Computed values

Formula & Symmetry & Method & Result \\
\hline
cubic AmN & Fm-3m, #225 & r2SCAN & imaginary part of the interband dielectric function at 0.5 eV 9.8; imaginary part of the interband dielectric function at 0.75 eV 7.2; imaginary part of the interband dielectric function at 1 eV 11; imaginary part of the interband dielectric function at 1.25 eV 9.2; imaginary part of the interband dielectric function at 1.5 eV 6.3; imaginary part of the interband dielectric function at 2 eV 3.7 \\
BiNiIn2O6 & R3 & r²SCAN+U & formation energy per atom -1.5 eV/atom \\
orthorhombic CsCuMnSe2 & Cmme, #67 & r²SCAN+rVV10 & NN Cu–Se separation 2.27 Å; NN Mn–Se separation 2.53 Å; NN Cs–Se separation 3.63 Å \\
tetragonal Cs2BaPa2O7 & I4/mmm, #139 & r2SCAN & density-of-states mass of conduction electrons 9.4 m₀; effective conduction band density of states (300 K) 7.2e+20 cm⁻³; spacing of the two lowest CBs 0.00 eV; valence-band hole effective mass 1.7 m₀; hole DOS effective mass 1.8 m₀; NV (300 K) 6.2e+19 cm⁻³ \\
trigonal Cs3Ag2PdF9 & P-3m1, #164 & r²SCAN shifted to the HSE06 gap & calculated energy difference ΔE (absorption onset minus band gap) 0.02 eV; photon energy hν at the 10 per micron onset of direct absorption 0.97 eV; direct contribution to the absorption coefficient at 589 nm 36 per μm; photovoltaic efficiency limit of a 0.5 μm film from direct optical transitions 19.2 % \\
orthorhombic Ba3InAs3 & Pnma, #62 & r²SCAN+rVV10 & EFG tensor eigenvalue Vzz for In -5.52 ×10²¹ V/m²; In-site field-gradient asymmetry parameter 0.42; In quadrupolar coupling magnitude 103 MHz; maximum indium nuclear quadrupole resonance (NQR) frequency 16.9 MHz \\
tetragonal KPb2Cl6 & P4_2/mnm, #136 & r²SCAN+rVV10 & reflectance at 450 nm 9 %; reflectance at 550 nm 10 %; reflectance at 633 nm 11 %; reflectance at 650 nm 11 % \\
tetragonal YRhCuSi2 & I-4m2, #119 & r2SCAN & imaginary part of the interband dielectric function at 0.5 eV 55; imaginary part of the interband dielectric function at 0.75 eV 44; imaginary part of the interband dielectric function at 1 eV 34; imaginary part of the interband dielectric function at 1.25 eV 23; imaginary part of the interband dielectric function at 1.5 eV 14; imaginary part of the interband dielectric function at 2 eV 9.7 \\
orthorhombic CeTcSi & Pnma, #62 & r2SCAN & imaginary part of the interband dielectric function at 3 eV 17; imaginary part of the interband dielectric function at 5 eV 11 \\
BaNi2(AsO4)2 & R-3 & GW (G₀W₀@r²SCAN) & calculated Eg (direct) 4.58 eV; quasi-particle pole strength at the valence band top 0.70; quasiparticle weight at the conduction band minimum 0.82 \\
triclinic V4O3F9 & P1, #1 & r²SCAN+U & formation energy per atom -3.0 eV/atom \\
trigonal PuMg2Sb2 & P-3m1, #164 & r²SCAN+rVV10 & bandgap calculated with spin–orbit coupling (SOC) 0.00 eV \\
tetragonal IrPt8 & I4/mmm, #139 & r2SCAN & K0 270 GPa \\
tetragonal Y2Ir4SnGe3 & P-4m2, #115 & r2SCAN & reflectance at 450 nm 42 %; reflectance at 550 nm 51 %; reflectance at 633 nm 52 %; reflectance at 650 nm 52 % \\
CuMnInTe3 & Cm & r²SCAN+rVV10 & elastic tensor component C44 21.3 GPa; elastic tensor component C55 18.5 GPa; elastic tensor component C66 12.5 GPa; elastic tensor component C15 -1.9 GPa; elastic tensor component C25 -5.0 GPa; elastic tensor component C35 7.4 GPa \\
rhombohedral Ni3TiSb2(PO4)6 & R3, #146 & r²SCAN+U & EFG tensor eigenvalue Vzz for Ti 1.04 ×10²¹ V/m²; Ti-site field-gradient asymmetry parameter 0.00; Ti quadrupolar coupling magnitude 6.21 MHz; maximum titanium nuclear quadrupole resonance (NQR) frequency 1.33 MHz \\